DFT results

When the reaction Hf* + 4 Cl* + 4 Hhfac(g) → Hf vacancy + Hf(hfac)4(g) + 4 HCl(g) at a top Hf atom (originally bonded to 4 O and 3 Cl) on chlorinated (-111)-oriented slab of monoclinic HfO<sub>2</sub> with 9.2 × 10¹⁴ chlorine atoms per cm² (1.31 nm² cell) is calculated with rev-vdW-DF2//r2SCAN+rVV10 (remark: r2SCAN+rVV10 missed its lab check on which materials etch; includes the strain of a crowded layer; may include a rearrangement of the surface), the energy of the overall reaction per atom removed is -0.35 eV.

When the etch reaction ZrF4(s) + 3 Hhfac(g) → ZrF(hfac)3(g) + 3 HF(g) of ZrF<sub>4</sub> (bulk) (C2/c) is calculated with r2SCAN+rVV10, the energy of the overall reaction per atom removed is 2.08 eV.

We ran ωB97M-V//r2SCAN+rVV10 on the reaction Ga* + 3 F* + 2 Si(CH3)3(OCH3)(g) → Ga vacancy + GaF(OCH3)2(g) + 2 SiF(CH3)3(g) at a top Ga atom (originally bonded to 3 F and 2 O) on surface-fluorinated β-Ga<sub>2</sub>O<sub>3</sub>(010), 11.6 F nm⁻² (1.37 nm² cell) (remark: r2SCAN+rVV10 missed its lab check on which materials etch; the surface is metastable, as it has a lower form) and found that its energy of the overall reaction per atom removed is 4.34 eV.

We ran ωB97M-V//r2SCAN+rVV10 on the reaction Sn* + 4 F* + 4 CH4(g) → Sn vacancy + Sn(CH3)4(g) + 4 HF(g) at a top Sn atom (originally bonded to 6 F) on SnF<sub>4</sub> surface with (001) orientation (1.65 nm² cell) (remark: r2SCAN+rVV10 missed its lab check on which materials etch) and found that its energy of the overall reaction per atom removed is 7.22 eV.

We ran RPBE//r2SCAN+rVV10 on the reaction In* + 3 F* + CH3OH(g) → In vacancy + InF2(OCH3)(g) + HF(g) at a top In atom (originally bonded to 6 F) on InF3(01-12) (1.17 nm² cell) (remark: r2SCAN+rVV10 missed its lab check on which materials etch) and found that its energy of the overall reaction per atom removed is 3.65 eV.

We ran rev-vdW-DF2//r2SCAN+rVV10 on the reaction Al* + 3 F* + Hacnac(g) → Al vacancy + AlF2(acnac)(g) + HF(g) (acnac = 4-iminopent-2-en-2-olate) at a top Al atom (originally bonded to 3 O and 3 F) on fluorinated α-Al<sub>2</sub>O<sub>3</sub>(0001) with 15.3 F/nm² (1.37 nm² cell) (remark: r2SCAN+rVV10 missed its lab check on which materials etch) and found that its energy of the overall reaction per atom removed is 3.06 eV.

We ran RPBE//r2SCAN+rVV10 on the etch reaction LaF3(s) + 2 HCl(g) → LaFCl2(g) + 2 HF(g) of LaF<sub>3</sub> (bulk) (P-3c1) (remark: only r2SCAN+rVV10 has a lab check's verdict) and found that its energy of the overall reaction per atom removed is 2.55 eV.

When the reaction Al* + 3 F* + Al(CH3)3(g) → Al vacancy + AlF2(CH3)(g) + AlF(CH3)2(g) at a top Al atom (originally bonded to 5 F) on α-AlF<sub>3</sub> (11-20) (1.39 nm² cell) is calculated with RPBE//r2SCAN+rVV10 (remark: r2SCAN+rVV10 missed its lab check on which materials etch), the energy of the overall reaction per atom removed is 1.81 eV.

When the etch reaction YF3(s) + 2 NH3(g) → YF3(NH3)2(g) of YF<sub>3</sub> (bulk) (Pnma) is calculated with ωB97M-V//r2SCAN+rVV10 (remark: only r2SCAN+rVV10 has a lab check's verdict), the energy of the overall reaction per atom removed is 2.43 eV.

When the reaction Zr* + 4 F* + pyridine(g) → Zr vacancy + ZrF4(py)(g) (py = pyridine) at a top Zr atom (originally bonded to 6 F) on ZrF<sub>4</sub> (β polymorph), (-111) surface (1.80 nm² cell) is calculated with RPBE//r2SCAN+rVV10 (remark: not checked against measurements), the energy of the overall reaction per atom removed is -0.12 eV.

We ran HSE06-D3(BJ)//r2SCAN+rVV10 on the reaction Hf* + 4 F* + 2 Ga(NMe2)3(g) → Hf vacancy + HfF2(NMe2)2(g) + 2 GaF(NMe2)2(g) at a top Hf atom (originally bonded to 6 F) on amorphous HfF4 (1.39 nm² cell) (remark: r2SCAN+rVV10 missed its lab check on which materials etch; one site of one small amorphous model) and found that its energy of the overall reaction per atom removed is 3.50 eV.

We ran HSE06-D3(BJ)//r2SCAN+rVV10 on the reaction Ga* + 3 F* + 3 SiI4(g) → Ga vacancy + GaI3(g) + 3 SiFI3(g) at a top Ga atom (originally bonded to 5 F) on GaF<sub>3</sub>(01-12) at its fivefold site (2.01 nm² cell) (remark: r2SCAN+rVV10 missed its lab check on which materials etch) and found that its energy of the overall reaction per atom removed is 1.06 eV.